Computed values

Task: estimate the r²SCAN+rVV10 result for a free-standing (0001) film of 4 cation layers cut from hexagonal (P-3m1) La2O3 (indexed on a 3.9 × 3.9 × 6.1 Å cell, 2×2 cell, with 1 NH3 taken up on each face per 53 Å² cell) (remark: not checked against measurements).
Answer: expansion (+) or contraction (−) of the 1–2 cation layer spacing relative to bulk (numbering starts at the outermost layer, both faces averaged) 0.3 % and expansion (+) or contraction (−) of the 2–3 cation layer spacing relative to bulk (numbering starts at the outermost layer, both faces averaged) 0.1 %

Q: What does r²SCAN+rVV10 give for a t-Hf$_{0.5}$Zr$_{0.5}$O$_2$ (101) slab in vacuum (P42/nmc, 5 cation layers) (indexed on a 3.6 × 3.6 × 5.2 Å cell, Hf and Zr in alternate planes, with 2 H2O taken up on each face per 45 Å² cell) (remark: not checked against measurements; it may have no barrier to the lower form; sensitive to the arrangement of H; only metastable)?
A: The cation layer 1–2 spacing change vs. bulk (layer 1 on the higher-E$_{vac}$ side) is 2.9 %, the cation layer 2–3 spacing change vs. bulk (layer 1 on the higher-E$_{vac}$ side) is 1.2 %, the cation layer 3–4 spacing change vs. bulk (layer 1 on the higher-E$_{vac}$ side) is 1.2 % and the cation layer 4–5 spacing change vs. bulk (layer 1 on the higher-E$_{vac}$ side) is 3.2 %.